Formula	Symmetry	System	Functional	Remark	E_surf [J/m2]
CsCNSe	Pnma, orthorhombic	(010)-oriented surface, t_film = 12.7 Å	DFT-PBEsol	-	0.09
Pt5Ru	P4/mmm, tetragonal	(110)-oriented surface, t_film = 5.8 Å	HSEsol	doubtful: it includes the strain energy of another functional's geometry	2.56
Ga2Pt4Sr	P42/mnm, tetragonal	(001)-oriented surface, t_film = 10.0 Å	r2SCAN+SOC	doubtful: it includes the strain energy of another functional's geometry	1.49
BaYPt2	P4/mmm	(110) surface, 10.1 Å film	PET-OMAD-S (machine-learned potential)	-	0.67
AlAuNiHf	P-3m1, trigonal	(10-10)-oriented surface, t_film = 7.3 Å	WC	doubtful: it includes the strain energy of another functional's geometry	2.42
AgGe2As3	Cc, monoclinic	(010)-oriented surface, t_film = 18.3 Å	vdW-DF-cx	doubtful: it includes the strain energy of another functional's geometry	0.69
La2AgSi	P21/m	(010) surface, 4.4 Å film	r2SCAN+rVV10	-	0.97
Ge5Si4C	R3m, rhombohedral	(11-20)-oriented surface, t_film = 3.8 Å	hybrid DFT (HSE06)	doubtful: it includes the strain energy of another functional's geometry	0.74
Al3Rh2Fe	P4/mmm, tetragonal	(110)-oriented surface, t_film = 4.1 Å	HISS	doubtful: it includes the strain energy of another functional's geometry	1.79
ZrAg2Cl6	R-3, rhombohedral	(0001)-oriented surface, t_film = 11.7 Å	PET-MAD-S 1.6 (machine-learned potential)	-	0.03
ScGeSe	P4/nmm, tetragonal	(100)-oriented surface, t_film = 9.2 Å	r2SCAN+rVV10	-	1.33
CuScSe2	P3m1, trigonal	(11-20)-oriented surface, t_film = 3.9 Å	r2SCAN+SOC	doubtful: it includes the strain energy of another functional's geometry	0.44
TaWCr2	Fm-3m	(110) surface, 8.6 Å film	r2SCAN+rVV10	-	3.63
VTi3C3	Cmcm, orthorhombic	(001)-oriented surface, t_film = 8.6 Å	DFT (LDA)	doubtful: it includes the strain energy of another functional's geometry	2.11
Sn2GaSb	I-42d, tetragonal	(110)-oriented surface, t_film = 4.5 Å	MACE-MPA-0 (machine-learned potential)	-	0.41
Ga4ZnAs4S	R3m, rhombohedral	(11-20)-oriented surface, t_film = 4.0 Å	DFT-PBEsol	-	0.52
AlB2P2As	I-4m2, tetragonal	(100)-oriented surface, t_film = 6.9 Å	DFT-PBEsol	-	1.22
Pt7Ti	I4/mmm, tetragonal	(100)-oriented surface, t_film = 7.8 Å	DFT-PBEsol	-	2.39
RuB2	Pmmn	(110) surface, 7.3 Å film	DFT-PBEsol	-	2.41
Ga2SbS4	I4/m, tetragonal	(100)-oriented surface, t_film = 14.4 Å	MACE-MPA-0 (machine-learned potential)	-	0.08
CaYCu2Ge2	P-3m1	(11-20) surface, 4.2 Å film	DFT (r2SCAN)	-	1.30
VCo	P63/mmc, hexagonal	(10-10)-oriented surface, t_film = 12.2 Å	CHGNet 0.3.0 (machine-learned potential)	-	1.90
InZnCaBa	F-43m, cubic	(110)-oriented surface, t_film = 11.1 Å	PET-OMat-S (machine-learned potential)	-	0.38
Cu3Au-type Cu3Pt	-	(311)-oriented surface, t_film = 6.6 Å	DFT (r2SCAN)	-	1.92
D019 InNi3	-	(0001)-oriented surface, t_film = 10.4 Å	optB88-vdW	doubtful: it includes the strain energy of another functional's geometry	1.71
In3Rh2Sc3	P-62m, hexagonal	(10-10)-oriented surface, t_film = 12.8 Å	DFT (r2SCAN)	-	1.56
ordered InP0.6As0.4	C2, monoclinic	(100)-oriented surface, t_film = 9.4 Å	DFT (r2SCAN)	-	0.92
cadmium selenide	Pmmn, orthorhombic	(100)-oriented surface, t_film = 8.6 Å	HISS	doubtful: it includes the strain energy of another functional's geometry	0.31
Au6RhZr2	C2/m, monoclinic	(001)-oriented surface, t_film = 6.2 Å	hybrid DFT (HSE06)	doubtful: it includes the strain energy of another functional's geometry	1.65
PbBa2F6	Immm, orthorhombic	(001)-oriented surface, t_film = 19.2 Å	hybrid DFT (HSE06)	-	0.45
PtZrSi	P63mc, hexagonal	(10-10)-oriented surface, t_film = 14.6 Å	PET-MAD-S 1.6 (machine-learned potential)	-	2.20
Cs2TeO2F4	C2/m, monoclinic	(010)-oriented surface, t_film = 12.5 Å	MS-PBEl	doubtful: it includes the strain energy of another functional's geometry	0.18